DFT results

| Compound | Method | Remark | Rate constant k_hop(25 °C) per path, easiest direction [s⁻¹] | Rate constant k_hop(100 °C) per path, easiest direction [s⁻¹] | Rate constant k_hop(250 °C) per path, easiest direction [s⁻¹] | Rate constant k_hop(400 °C) per path, easiest direction [s⁻¹] |
|---|---|---|---|---|---|---|
| single Cr adatom on a MoTe2 monolayer | transition-state theory on r²SCAN+rVV10 | this method missed its lab check on barriers; the program warned about an electronic state | 6.1e+08 | 3.6e+09 | 2.8e+10 | 8.7e+10 |
| single Na adatom on the Al(111) surface | transition-state theory on PBEsol with r²SCAN+rVV10's prefactor | the same calculation in r2SCAN+rVV10 missed its lab check on barriers; only a scale, as the barrier is under 3 kT | 7.2e+11 | 7.8e+11 | 8.5e+11 | 9e+11 |
| single O adatom on the Ru(10-10) surface | transition-state theory on r²SCAN+rVV10 with PBEsol's prefactor | this method missed its lab check on barriers; the slab's magnetism may be an artefact | 40000 | 1.9e+06 | 1.5e+08 | 1.7e+09 |